[RPBE//r²SCAN+rVV10] clean GaSb (110), neutral Sn atom on Ga's site, surface supercell of 1.58 nm² (remark: r2SCAN+rVV10 missed its lab check): segregation energy from the 6th layer to the outermost layer, negative when segregation is favoured = -0.66 eV, E_seg (layer 6 → layer 2), negative if favorable = -0.14 eV, segregation energy from the 6th to the 3rd atomic layer, negative if favorable = -0.04 eV, E(layer 4) − E(layer 6) = 0.06 eV
[HSE06-D3(BJ)//r²SCAN+rVV10] clean InAs (110), neutral Si atom on As's site, surface supercell of 1.57 nm² (remark: r2SCAN+rVV10 missed its lab check; its electronic state is in doubt): segregation energy from the 6th layer to the outermost layer, negative when segregation is favoured = -0.32 eV, E_seg (layer 6 → layer 2), negative if favorable = -0.08 eV, segregation energy from the 6th to the 3rd atomic layer, negative if favorable = -0.01 eV, E(layer 4) − E(layer 6) = -0.03 eV
[r²SCAN+rVV10] adsorbate-free InP(001) in the 2×4 mixed-dimer structure, neutral B atom on In's site, surface supercell of 2.77 nm² (remark: this method missed its lab check): segregation energy from the 6th layer to the outermost layer, negative when segregation is favoured = 0.35 eV, segregation energy from the sixth atomic layer to the second atomic layer (a fourfold site next to two cations) (negative if favourable) = 0.14 eV, segregation energy from the sixth atomic layer to the second atomic layer (a threefold site next to one cation) (negative if favourable) = 0.01 eV, E(layer 4) − E(layer 6) = -0.32 eV
[RPBE//r²SCAN+rVV10] clean AlN (10-10), neutral P atom on N's site, surface supercell of 1.23 nm² (remark: r2SCAN+rVV10 missed its lab check): segregation energy from the 6th layer to the outermost layer, negative when segregation is favoured = -3.03 eV, E_seg (layer 6 → layer 2), negative if favorable = -0.86 eV, segregation energy from the 6th to the 3rd atomic layer, negative if favorable = -0.52 eV, E(layer 4) − E(layer 6) = -0.07 eV